Simulation summary

Al2AsP (I-42d), temperature: 300 / PET-OMAD, anharmonic (SCPH), on a structure that the potential relaxed and DFT didn't / degree of anharmonicity σ at room temperature from SCPH with a machine-learning interatomic potential, neglecting zero-point vibrations 0.17